Ba4Au2AsP [P2/m]; r2SCAN+rVV10; gravimetric heat capacity at constant volume (298 K): 0.186 J/(g K)
ZnGa4As4S [No. 160]; DFT-r2SCAN; gravimetric heat capacity at constant volume (298 K): 0.341 J/(g K)
CoSc2O4 [No. 227]; r2SCAN+U; gravimetric heat capacity at constant volume (298 K): 0.633 J/(g K)
ZnAl2GeN4 [No. 121]; DFT-r2SCAN; gravimetric heat capacity at constant volume (298 K): 0.523 J/(g K)